Calculated properties

Compound & Symmetry & Method & Result \\
\hline
Cs$_{3}$Pb$_{2}$F$_{7}$ & I4/mmm, tetragonal & DFT (r2SCAN) & electric field gradient V$_{zz}$ at Pb -3.91 ×10²¹ V/m²; Pb quadrupolar asymmetry parameter η$_{Q}$ 0.00 \\
Y$_{3}$FeSe & P2$_{1}$/m, monoclinic & DFT (r2SCAN) & electric field gradient V$_{zz}$ at Fe -3.97 ×10²¹ V/m²; Fe quadrupolar asymmetry parameter η$_{Q}$ 0.33; electric field gradient V$_{zz}$ at Se -4.10 ×10²¹ V/m²; Se quadrupolar asymmetry parameter η$_{Q}$ 0.91 \\